When a single Co adatom on monolayer h-BN under 1.5% of biaxial tension is calculated with r2SCAN+rVV10, the nearest-neighbor B distance at the saddle point of the minimum-barrier hop is 2.11 Å, the adatom height at the transition state of the easiest hop, relative to the clean surface's outermost atom is 2.08 Å, the Bader charge at the transition state of the lowest-barrier hop is 0.11 e and the unsigned Hirshfeld spin moment of the adatom in the transition state for the easiest hop is 2.82 Bohr magnetons.